Computed values

- KLi4NBr2 [#166]: PBE0-1/3 theoretical minimum vertical band gap 3.410 eV, G_H 17.27 GPa, Hill-averaged Young's modulus 43.76 GPa, elastic stiffness constant C11 50.72 GPa, elastic stiffness constant C12 24.13 GPa, elastic stiffness constant C13 16.11 GPa
- YAgHfS4 [Imma]: r²SCAN unit-cell edge length a 7.558 angstrom, b-axis lattice constant 7.888 angstrom, c-axis lattice parameter 11.01 angstrom, mass density 5.098 g/cm3, mean NN distance 2.568 angstrom
- Hf4RhIn [P4/mmm], +2.4% biaxial strain in the (001) plane: LDA DOS near E_F (about ±0.2 eV) 0.670 states/eV per atom
- Lu2OSeF2 [#166], with the lattice vectors of La2OSeF2: GGA-PBEsol lowest zone-center optical phonon frequency (negative if imaginary) -48.71 cm⁻¹
- ordered Cs0.5K1.5AuBi [#6]: HSE enthalpy of formation -0.47 eV atom⁻¹
- InGa2BP4 [R3m], +1% biaxial strain in the (0001) plane: HSE theoretical minimum vertical band gap 0.820 eV, elastic strain energy 2.226 meV per atom, average of the two in-plane principal stresses (tension taken as positive) 1.812 GPa
- CrAg8 [#139]: LDA magnetic moment per atom 0.48 μ_B/atom
- RbNaZnO2 [#15]: GGA-PBEsol lowest zone-center optical phonon frequency (negative if imaginary) 54.45 cm⁻¹, ε_∞ (isotropic average) 3.518, orientationally averaged refractive index in the long-wavelength limit 1.876
- ordered Sr2AsCl0.5Br0.5 [#10], -1% biaxial strain parallel to (100): r²SCAN theoretical band gap E_g 1.65 eV
- ordered Hg0.75Zn0.25S0.75Se0.25 [#156]: GGA-PBEsol G_H 16.82 GPa, Hill-averaged Young's modulus 46.10 GPa, elastic stiffness constant C11 77.47 GPa, elastic stiffness constant C12 47.65 GPa, elastic stiffness constant C13 44.89 GPa, elastic stiffness constant C33 108.6 GPa
- Fe8CoNi3 [#12]: HSE volume 12.2 Å3/atom
- K2LiSb [#216]: HSE (remark: without LO-TO splitting) maximum zone-center phonon frequency (no LO-TO splitting) 199 cm⁻¹
- β-Si3N4 [P63/m], +2.25% shear strain between [0001] and [1-100]: r²SCAN mean NN distance 1.731 angstrom, shortest N–neighbor distance in the first coordination shell 1.730 angstrom, distance from N to its farthest first-shell neighbor 1.739 angstrom
- In2Ga3AlAs6 [#115]: GGA-PBEsol lowest zone-center optical phonon frequency (negative if imaginary) 42.65 cm⁻¹, average κ_L at 300 K 14.49 W/(m K), κ_L perpendicular to c at 300 K 16.61 W/(m K), c-axis component of the lattice thermal conductivity tensor at 300 K 10.25 W/(m K), directionally averaged lattice thermal conductivity at 300 K without isotope scattering 14.57 W/(m K)
- Ba2RuInO6 [#225]: GGA-PBEsol (remark: not the ground state; doubtful: the gap is so narrow that the bands may be inverted) m_e* 1.41 m_0
- Hf2TiTe6 [#148]: rVV10 volume 30.3 Å3/atom
- ordered Cd0.4Zn0.6S0.4Se0.6 [#44]: Stillinger-Weber (force field) (remark: without LO-TO splitting) maximum zone-center phonon frequency (no LO-TO splitting) 440 cm⁻¹
- Ga4In2As5Sb [#156]: PET-MAD-S 1.6 (machine-learned potential) enthalpy of formation -0.33 eV atom⁻¹
- V5Ga [#65]: HSE lowest zone-center optical phonon frequency (negative if imaginary) 142.5 cm⁻¹
- ZnPtNi2N [#123]: GGA-PBEsol enthalpy of formation -0.06 eV atom⁻¹
- VTiGe [P-62m]: BLYP DOS near E_F (about ±0.2 eV) 0.846 states/eV per atom
- kesterite Cu2ZnGeS4 [#82], +3% biaxial (110) strain at constant perpendicular cell length: HSE theoretical band gap E_g 1.80 eV; vs lab value: unstrained Cu2ZnGeS4 (kesterite, I-4): optical gap 1.85 eV (powder, 298 K, direct-transition Tauc plot, synthesized with 5% sulfur excess, diffuse reflectance)
- YGaO3 [#54]: GGA-PBEsol volume 12.4 Å3/atom
- Ca2Zn3Se4Te [R3m]: r²SCAN m_e* 0.17 m_0